At the PBEsol (partly with r2SCAN force constants) + T-matrix and Boltzmann transport level, Ga on Be's site in wurtzite BeO in P63mc (charge -1, no free-carrier scattering, 1e20 defects/cm³, averaged over directions) (remark: the same calculation in r2SCAN missed its lab check on dopants that give free carriers; the defect's scattering is probably a little low) shows a lattice thermal conductivity (LTC) at T = 200 K of 136 W/(m·K), a lattice thermal conductivity (LTC) at T = 400 K of 102 W/(m·K) and a lattice thermal conductivity (LTC) at T = 600 K of 79.5 W/(m·K).
According to r2SCAN + T-matrix and Boltzmann transport, Ti on Ga's site in zinc-blende GaAs in F-43m (neutral, 1 unpaired electron, 1e20 defects/cm³) (remark: this method missed its lab check; leaves out scattering by the defect's spin or reorientation) has a lattice thermal conductivity (LTC) at T = 200 K of 38.2 W/(m·K), a lattice thermal conductivity (LTC) at T = 400 K of 21.3 W/(m·K) and a lattice thermal conductivity (LTC) at T = 600 K of 14.6 W/(m·K).
At the r2SCAN + T-matrix and Boltzmann transport level, a La_{Al} center in aluminum antimonide (AlSb) (charge state 0, off-center La resembling a vacancy-interstitial pair, defect density 1e20 cm⁻³) (remark: this method missed its lab check; rough, as an atom is too loosely held to be harmonic) shows a lattice thermal conductivity (LTC) at T = 200 K of 17.3 W/(m·K), a lattice thermal conductivity (LTC) at T = 400 K of 11.4 W/(m·K) and a lattice thermal conductivity (LTC) at T = 600 K of 8.89 W/(m·K).
According to r2SCAN + T-matrix and Boltzmann transport, vanadium on the indium site in indium nitride (InN) (charge state +2, free-carrier scattering neglected, defect concentration 1 × 10²⁰ cm⁻³, directionally averaged) (remark: this method missed its lab check on dopants that give free carriers; the defect's scattering is probably a little low; the change in the bonds probably reaches beyond the atoms calculated) has a lattice thermal conductivity (LTC) at T = 200 K of 85.4 W/(m·K), a lattice thermal conductivity (LTC) at T = 400 K of 45.0 W/(m·K) and a lattice thermal conductivity (LTC) at T = 600 K of 31.2 W/(m·K).
According to PBEsol (partly with r2SCAN force constants) + T-matrix and Boltzmann transport, a Zn_{i} center in β-gallium oxide in C2/m, #12 (charge state +2, free-carrier scattering neglected, defect concentration 1 × 10²⁰ cm⁻³, directionally averaged) (remark: the same calculation in r2SCAN missed its lab check on dopants that give free carriers; the defect's scattering is probably a little low) has a lattice thermal conductivity (LTC) at T = 200 K of 17.8 W/(m·K), a lattice thermal conductivity (LTC) at T = 400 K of 9.52 W/(m·K) and a lattice thermal conductivity (LTC) at T = 600 K of 6.65 W/(m·K).
At the r2SCAN + T-matrix and Boltzmann transport level, interstitial C in wurtzite ZnO in P63mc (charge +1, 1 unpaired electron, no free-carrier scattering, 1e20 defects/cm³, averaged over directions) (remark: this method missed its lab check on dopants that give free carriers; the defect's scattering is probably a little low; leaves out scattering by the defect's spin or reorientation; rough, as an atom is too loosely held to be harmonic) shows a lattice thermal conductivity (LTC) at T = 200 K of 45.1 W/(m·K), a lattice thermal conductivity (LTC) at T = 400 K of 23.4 W/(m·K) and a lattice thermal conductivity (LTC) at T = 600 K of 15.6 W/(m·K).
At the r2SCAN + T-matrix and Boltzmann transport level, an As_{O} center in indium gallium zinc oxide (ZnInGaO4) in R3m, #160 (ordered configuration, O site (1 Ga, 3 Zn neighbors), charge state q = 0, 1 unpaired e⁻, n_def = 1 × 10²⁰ cm⁻³, isotropic average) (remark: this method missed its lab check; leaves out scattering by the defect's spin or reorientation; the real, disordered material conducts heat much less well) shows a lattice thermal conductivity (LTC) at T = 200 K of 19.9 W/(m·K), a lattice thermal conductivity (LTC) at T = 400 K of 10.7 W/(m·K) and a lattice thermal conductivity (LTC) at T = 600 K of 7.44 W/(m·K).